DFT results

Mg6RhSn10SbO30 (Cm), (130) facet | r2SCAN | E_surf: 0.93 J m-2
LiBiCl4 (P21/c) | r2SCAN | ΔH_f: -1.46 eV/atom
LiCa3AlAs2S2 (P2_1/c) | r2SCAN+rVV10 | K_0: 59 GPa
Co2GaSb (C2/m), (100) surface | r2SCAN (remark: on (100), next to Co) | activation barrier E_a for dissociative adsorption of CH4(g) calculated with the r2SCAN functional: 0.34 eV | dissociation barrier of adsorbed CH4 (r2SCAN): 0.63 eV | transition-state energy E_TS for dissociative adsorption of CH4 (r²SCAN): 0.34 eV | r2SCAN energy of CH4 fragments coadsorbed on neighboring sites: 0.14 eV
TiSb2 (I4/mcm), (112) surface | r2SCAN+rVV10 | electron work function: 4.51 eV
CdBe3S4 (I-42m) | r2SCAN+rVV10 | shear modulus of elasticity: 46 GPa | tensile modulus: 118 GPa
Hf5NbC6 (P3112), (10-11) surface | r2SCAN | E_surf: 3.46 J m-2
Li2WO4 (Fd-3m), ion: H, by: interstitial, directions: 1 | r2SCAN (on a learned potential's structures, which DFT didn't relax again where its forces were small, with any size correction from that potential's own relaxations) | interstitial H migration barrier along the lowest-energy path: 0.14 eV